Computed values

monoclinic Hf2Zr3TiN6 (hafnium zirconium titanium nitride) (Cm, no. 8), biaxially strained by +1% in the (001) plane
functional: PBEsol
DOS near EF (about ±0.4 eV): 0.354 states/eV per atom
E_strained − E_unstrained: 3.733 meV per atom
average in-plane stress (σxx + σyy)/2 (tensile > 0): 5.387 GPa

tetragonal VH2 (vanadium hydride) (I4/mmm, no. 139), keeping the CrH2 lattice
functional: PBEsol
DOS near EF (about ±0.4 eV): 0.439 states/eV per atom
largest normal-mode wavenumber at the simulation cell's Brillouin-zone center: 1538 cm⁻¹

cubic HgGaAl4Se8 (mercury gallium aluminum selenide) (F-43m, no. 216)
functional: PBE
DOS near EF (about ±0.4 eV): 0.140 states/eV per atom

orthorhombic ordered Hf0.5Zr0.5N (Pmmn, no. 59)
functional: PBE
DOS near EF (about ±0.4 eV): 0.249 states/eV per atom

TaVSe5 (Pmc21)
functional: PBEsol
DOS near EF (about ±0.4 eV): 0.523 states/eV per atom
spin polarization around the Fermi energy: 28.80 %
largest on-site spin moment: 1.037 Bohr magnetons

trigonal CsBiRe2O8 (cesium bismuth rhenium oxide) (P-3m1, no. 164), biaxially strained by +1.5% in the (0001) plane
functional: LDA
DOS near EF (about ±0.4 eV): 0.467 states/eV per atom

tetragonal ordered Zr0.25Ti0.75S2 (P-4m2, no. 115)
functional: LDA
DOS near EF (about ±0.4 eV): 0.296 states/eV per atom

HfTaCN (P3m1), P3m1 order with 25% unlike pairs
functional: PBE
DOS near EF (about ±0.4 eV): 0.595 states/eV per atom

trigonal ordered Hg2SnS2.5Te0.5 (P3m1, no. 156), at 0.5 GPa
functional: PBE
DOS near EF (about ±0.4 eV): 0.261 states/eV per atom

hexagonal ZrCo6Ge6 (zirconium cobalt germanide) (P6/mmm, no. 191), biaxially strained by -1.6% in the (11-20) plane
functional: LDA
DOS near EF (about ±0.4 eV): 0.691 states/eV per atom
E_strained − E_unstrained: 9.299 meV per atom
average in-plane stress (σxx + σyy)/2 (tensile > 0): -7.724 GPa

orthorhombic intermetallic NiCu (Pmmn, no. 59)
functional: PBE
remark: doubtful
DOS near EF (about ±0.4 eV): 0.967 states/eV per atom
spin polarization around the Fermi energy: -27.29 %

HgSe2 (Pa-3)
functional: LDA
DOS near EF (about ±0.4 eV): 0.230 states/eV per atom
Voigt–Reuss–Hill shear modulus: 5.89 GPa
Hill Young's modulus EH: 17.11 GPa
C11: 60.59 GPa
C12: 59.28 GPa
C44: 16.63 GPa

MoSiC2 (P3m1), +3% biaxial strain in the (11-20) plane
functional: LDA
DOS near EF (about ±0.4 eV): 0.454 states/eV per atom

trigonal Al3B5Sb8 (P3m1, no. 156)
functional: PBE+D4
DOS near EF (about ±0.4 eV): 0.368 states/eV per atom

tetragonal intermetallic InBi (P4/nmm, no. 129)
functional: PBEsol
DOS near EF (about ±0.4 eV): 0.342 states/eV per atom

monoclinic NbWTi2O8 (niobium tungsten titanium oxide) (Cm, no. 8), biaxially strained by +1% in the (001) plane
functional: WC
DOS near EF (about ±0.4 eV): 0.220 states/eV per atom